Simulation summary

With r²SCAN, we obtain for La2ScPt4Si3 (No. 115) a CIELAB lightness L* of 70, a CIELAB red-green coordinate a* of 2, a CIE b* of -1 and a CIE 1976 a,b chroma of 2.

With r²SCAN, we obtain for CaAu4ZnIn2 (No. 166) a CIELAB lightness L* of 87, a CIELAB red-green coordinate a* of 0.00, a CIE b* of -3 and a CIE 1976 a,b chroma of 3.

With r²SCAN, we obtain for La2Zn4AlGe3 (No. 115) a CIELAB lightness L* of 79, a CIELAB red-green coordinate a* of 0.00, a CIE b* of -1 and a CIE 1976 a,b chroma of 1.

Calculations on V12CoSi3 (No. 47) with r²SCAN yield a CIELAB lightness L* of 83, a CIELAB red-green coordinate a* of 1, a CIE b* of 3 and a CIE 1976 a,b chroma of 3.

With r²SCAN, we obtain for La6Mg4Pd13 (No. 229) a CIELAB lightness L* of 77, a CIELAB red-green coordinate a* of -3, a CIE b* of 8 and a CIE 1976 a,b chroma of 8.

Calculations on Ru2Si (No. 139) with r²SCAN yield a CIELAB lightness L* of 82, a CIELAB red-green coordinate a* of -1, a CIE b* of -1 and a CIE 1976 a,b chroma of 1.

With r²SCAN, we obtain for ScZr5Ru4 (P4/mmm) a CIELAB lightness L* of 78, a CIELAB red-green coordinate a* of 0.00, a CIE b* of 4 and a CIE 1976 a,b chroma of 4.

With r²SCAN, we obtain for BaMgPdSn2 (No. 119) a CIELAB lightness L* of 75, a CIELAB red-green coordinate a* of -4, a CIE b* of 3 and a CIE 1976 a,b chroma of 5.

With r²SCAN, we obtain for Au4Al (No. 65) a CIELAB lightness L* of 91, a CIELAB red-green coordinate a* of -3, a CIE b* of 8 and a CIE 1976 a,b chroma of 9.

Calculations on Ca3Pd2Zn2P4 (No. 164) with r²SCAN yield a CIELAB lightness L* of 63, a CIELAB red-green coordinate a* of 7, a CIE b* of 2 and a CIE 1976 a,b chroma of 8.

Calculations on LaMg2In (No. 123) with r²SCAN yield a CIELAB lightness L* of 84, a CIELAB red-green coordinate a* of -3, a CIE b* of 8 and a CIE 1976 a,b chroma of 8.

Calculations on LaRhIrGa2 (No. 129) with r²SCAN yield a CIELAB lightness L* of 79, a CIELAB red-green coordinate a* of -2, a CIE b* of 1 and a CIE 1976 a,b chroma of 2.

Calculations on Y6In2BO (No. 225) with r²SCAN yield a CIELAB lightness L* of 76, a CIELAB red-green coordinate a* of -6, a CIE b* of 2 and a CIE 1976 a,b chroma of 6.

Calculations on Pd5Pt5Cu2 (No. 12) with r²SCAN yield a CIELAB lightness L* of 88, a CIELAB red-green coordinate a* of 0.00, a CIE b* of 5 and a CIE 1976 a,b chroma of 5.

With r²SCAN, we obtain for BaAg4Al4 (No. 137) a CIELAB lightness L* of 83, a CIELAB red-green coordinate a* of 0.00, a CIE b* of 1 and a CIE 1976 a,b chroma of 1.

With r²SCAN, we obtain for CaPd4ZnSn2 (No. 166) a CIELAB lightness L* of 76, a CIELAB red-green coordinate a* of 12, a CIE b* of 11 and a CIE 1976 a,b chroma of 16.